Simulation summary

We ran PBEsol on monoclinic NbWMo₂C₂ (P2₁) and found that its electronic density of states near the Fermi level (within about 0.4 eV) is 0.492 states/eV per atom.
When La6Pd9Au3Si2Sb10 (P1) (middle pair) is calculated with HSE06, the electronic density of states near the Fermi level (within about 0.4 eV) is 0.275 states/eV per atom.
We ran HSE06 on La substituting for Ba (site 2 of 2) in 6H-BaFeO3 (P63/mmc) (1 in 6) and found that its electronic density of states near the Fermi level (within about 0.4 eV) is 0.104 states/eV per atom, its spin polarization near E_F is 53.39 %, its cell spin magnetic moment is 21 μ_B and its maximum atom-resolved spin moment is 4.057 μ_B.
When Fe_Pd× (next to 4 Fe and 8 Pd) in tetragonal FePd₇ (I4/mmm) (32-atom cell) is calculated with HSE06, the electronic density of states near the Fermi level (within about 0.4 eV) is 0.427 states/eV per atom, the spin polarization near E_F is -47.22 %, the cell spin magnetic moment is 26.9 μ_B and the maximum atom-resolved spin moment is 3.807 μ_B.
When orthorhombic Pd₂In (Pnma) is calculated with LDA, the electronic density of states near the Fermi level (within about 0.4 eV) is 0.415 states/eV per atom.
We ran PBEsol on Zn_In in rhombohedral Sc₂InC (R3̄m) (1 in 7) and found that its electronic density of states near the Fermi level (within about 0.4 eV) is 0.571 states/eV per atom.
When Vac_Cu× (next to 3 Ca and 6 In) in trigonal CaCuIn (P31m) (27-atom cell) is calculated with r2SCAN-L, the electronic density of states near the Fermi level (within about 0.4 eV) is 0.559 states/eV per atom.
When monoclinic Mg₃ZnLa₄Sn₄ (C2/m) is calculated with r2SCAN+SOC, the electronic density of states near the Fermi level (within about 0.4 eV) is 0.451 states/eV per atom and the energy of mixing ΔE_mix (reference states: MgLaSn and ZnLaSn, both in space group I4/mmm) is 3.52 meV atom⁻¹.
We ran PBEsol on Vac_P× (4-fold site) in tetragonal Ca₂ScPt₇P₃ (I4̄m2) (26-atom cell) and found that its electronic density of states near the Fermi level (within about 0.4 eV) is 0.399 states/eV per atom.
When LaIr4B4 (P42/n) is calculated with HSE06, the electronic density of states near the Fermi level (within about 0.4 eV) is 0.217 states/eV per atom.
When tetragonal Zr₄MoIn₃ (P4/mmm) is calculated with r2SCAN, the electronic density of states near the Fermi level (within about 0.4 eV) is 0.606 states/eV per atom.
When Vac_Co× (7-fold site) in tetragonal Co₉Se₈ (I4/mmm) (34-atom cell) is calculated with rev-vdW-DF2, the electronic density of states near the Fermi level (within about 0.4 eV) is 0.555 states/eV per atom.
When Hf_Nb in hexagonal Y₂NbIr₃ (P6₃/mmc) (1 in 6) is calculated with PBEsol, the electronic density of states near the Fermi level (within about 0.4 eV) is 0.658 states/eV per atom.
When Vac_Pd× (site 2 of 4) in tetragonal TiPd₉Al₂ (P4/mmm) (48-atom cell) is calculated with MGGAC, the electronic density of states near the Fermi level (within about 0.4 eV) is 0.490 states/eV per atom.
We ran PBEsol on Al_Ni (next to 1 Co and 11 Ni) in tetragonal CoNi₈ (I4/mmm) (1 in 24) and found that its electronic density of states near the Fermi level (within about 0.4 eV) is 1.339 states/eV per atom, its spin polarization near E_F is -61.39 %, its cell spin magnetic moment is 17.34 μ_B and its maximum atom-resolved spin moment is 1.770 μ_B.
We ran PBEsol on orthorhombic TaTi₄WRu₆ (Imm2) and found that its electronic density of states near the Fermi level (within about 0.4 eV) is 0.827 states/eV per atom and its energy of mixing ΔE_mix (reference states: Ta₅WRu₆ and Ti₅WRu₆, both in space group Immm) is 25.09 meV atom⁻¹.
We ran HSE06 on a neutral Zr-on-Ti antisite in Zr2TiMoC4 (C2/m) (32-atom cell) and found that its electronic density of states near the Fermi level (within about 0.4 eV) is 0.267 states/eV per atom.
We ran HSE12s on tetragonal Mg₉In₄ (I4/m) and found that its electronic density of states near the Fermi level (within about 0.4 eV) is 0.346 states/eV per atom.
We ran optPBE-vdW on Baᵢ× in rhombohedral BaCu₃S₃ (R3̄) (28-atom cell) and found that its electronic density of states near the Fermi level (within about 0.4 eV) is 0.436 states/eV per atom.
We ran r2SCAN on C_N (next to 5 Sc and 1 Ti) in orthorhombic Sc₃TiN₄ (Cmmm) (1 in 16) and found that its electronic density of states near the Fermi level (within about 0.4 eV) is 0.162 states/eV per atom.
When orthorhombic Nb₃AlC (Cmcm) is calculated with AM05, the electronic density of states near the Fermi level (within about 0.4 eV) is 0.470 states/eV per atom.
We ran optB88-vdW on hexagonal TaSnSe₂ (P6̄m2) and found that its electronic density of states near the Fermi level (within about 0.4 eV) is 0.414 states/eV per atom.
We ran PBEsol+SOC on tetragonal Co₂Ni (I4₁/amd) and found that its electronic density of states near the Fermi level (within about 0.4 eV) is 1.092 states/eV per atom, its maximum atom-resolved spin moment is 1.637 μ_B and its maximum on-site orbital magnetic moment (absolute value) is 0.068 μ_B.
When CrAl (Imma) is calculated with v2-sregTM, the electronic density of states near the Fermi level (within about 0.4 eV) is 0.777 states/eV per atom.
We ran r2SCAN on Hf_Ta× (site 1 of 3) in monoclinic HfTa₃V₄C₈ (Pm) (32-atom cell) and found that its electronic density of states near the Fermi level (within about 0.4 eV) is 0.400 states/eV per atom.
When Heᵢ× in tetragonal YRuGa₅ (P4/mmm) (28-atom cell) is calculated with MS-B86bl, the electronic density of states near the Fermi level (within about 0.4 eV) is 0.322 states/eV per atom.
We ran HSE06 on tetragonal AuNi₅Se₈ (I4̄m2) and found that its electronic density of states near the Fermi level (within about 0.4 eV) is 0.436 states/eV per atom.
We ran HSE06 on Mg_Ca in rhombohedral CaYS₂ (R3̄m) (1 in 7) and found that its electronic density of states near the Fermi level (within about 0.4 eV) is 0.292 states/eV per atom.
When Li_Zn in hexagonal Ag₃ZnIn₃ (P6₃/mmc) (1 in 4) is calculated with HSE06 (remark: doubtful), the electronic density of states near the Fermi level (within about 0.4 eV) is 0.283 states/eV per atom.
When Ni_Si in hexagonal BaSi₂ (P6/mmm) (1 in 24) is calculated with mTASK, the electronic density of states near the Fermi level (within about 0.4 eV) is 0.368 states/eV per atom.
We ran PBEsol on Si_Ge in tetragonal ThFe₂Ge₂ (I4/mmm) (1 in 10) and found that its electronic density of states near the Fermi level (within about 0.4 eV) is 0.783 states/eV per atom.
We ran PBEsol on Si_Al (next to 5 Al, 2 Rh and 2 Ti) in tetragonal Ti₂RhCuAl₈ (P4/mmm) (1 in 16) and found that its electronic density of states near the Fermi level (within about 0.4 eV) is 0.492 states/eV per atom.